First-principles data

## (010)-oriented W2SiGe3 surface [Amm2, #38], slab thickness = 7.0 Å
PBE results
surface energy: 1.75 J/m2

## sodium nitrite (NaNO2) [Imm2, #44], (110) facet, slab thickness = 6.1 Å
r2SCAN results
surface energy: 0.17 J/m2